First-principles data

We ran HSE06 on Y4Zn3Al (#166) and found that its DOS within ~0.4 eV of EF is 0.579 states/eV per atom.